Calculated properties

## Ga4BP5 (R3m, rhombohedral)
PET-OMat-S (machine-learned potential) results
Hill shear modulus: 53.61 GPa
VRH-averaged elastic modulus E: 132.7 GPa
elastic stiffness coefficient c11: 155.6 GPa
elastic stiffness coefficient c12: 48.98 GPa
elastic stiffness coefficient c13: 39.78 GPa
elastic stiffness coefficient c33: 193.8 GPa

## calcium peroxide (Immm, orthorhombic)
MACE-MPA-0 (machine-learned potential) results
volume per atom: 13.1 Å3/atom

## In3Al4P2As5 (Cm, monoclinic)
r²SCAN results
volume per atom: 24.4 Å3/atom

## TiMoSi (Pnma, orthorhombic), neutral Mo-on-Si antisite defect, supercell size: 24 atoms
r²SCAN results
average outward breathing displacement of the defect's nearest neighbours: 0.053 Å
largest displacement magnitude among host-lattice atoms: 0.129 Å

## SrNi3 (R-3m, rhombohedral)
GGA-PBEsol results
magnetic moment per atom: 0.19 Bohr magnetons per atom

## ThPo2Br2 (C2/m), (110) surface, 11.8 Å film
r²SCAN results
remark: doubtful
electronic density of states near the Fermi level (within about 0.2 eV): 0.285 states/eV per atom

## CdInAsS (R3m, rhombohedral)
r²SCAN+SOC results
remark: doubtful: it includes the strain energy of another functional's geometry
formation enthalpy: -0.59 eV per atom

## LaNi3Cu2 (P6/mmm), neutral La vacancy, 36-atom cell, from the pure elements
PET-MAD-S 1.6 (machine-learned potential) results
formation enthalpy: 4.10 eV

## UGeTe (I4/mmm, tetragonal)
PBEsol+SOC results
remark: doubtful
magnetic moment per atom: 0.44 Bohr magnetons per atom

## PdNb2Te5Se (Cm)
r²SCAN+rVV10 results
volume per atom: 26.6 Å3/atom

## ordered InAs0.25Sb0.75 (I-42m, tetragonal), neutral Sb-on-As antisite defect, supercell size: 32 atoms, reference: pure elements
r²SCAN+SOC results
remark: doubtful: it includes the strain energy of another functional's geometry
formation enthalpy: 0.29 eV

## kesterite CZTSe, Zr incorporated on the Sn sublattice, 1 out of 5
HSE results
remark: doubtful: it includes the strain energy of another functional's geometry
substitution energy E_sub: -2.23 eV

## BaIr2As2 (I4/mmm, tetragonal), (100) slab, film thickness 4.0 Å
HISS+SOC results
remark: doubtful: it includes the strain energy of another functional's geometry
specific surface energy: 1.04 J/m2

## Ti4VGe3 (I4/mcm, tetragonal), (101) slab, film thickness 8.8 Å
HSE results
electronic density of states near the Fermi level (within about 0.2 eV): 0.510 states/eV per atom

## ordered Zr0.5Ti0.5Pd7 (P4/mmm, tetragonal), neutral vacant Pd site (site 1 of 5), supercell size: 32 atoms
r²SCAN-L results
electronic density of states near the Fermi level (within about 0.4 eV): 0.974 states/eV per atom

## Ti2VO6 (P4_2/mnm, tetragonal), neutral vacant O site (site 2 of 2), supercell size: 36 atoms
HSE03 results
calculated energy separation between the highest filled and lowest empty states: 0.448 eV
total spin magnetic moment of the cell: 6 μB
highest spin moment of any atom: 1.498 μB